Computed values

Formula	Case	Theory	Remark	Attractive interaction energy with a neighbouring Ni vacancy (negative if repulsive) [eV]	Migration energy for exchange with a neighbouring Ni vacancy [eV]
amorphous Ni50Zr50 with one Ni atom replaced by Ga	unweighted average over sites	RPBE on r2SCAN geometries	not checked against measurements; a learned potential made the glass; only 2 sites gave a value; sites were chosen for an easy hop of the host's atom	0.07	0.40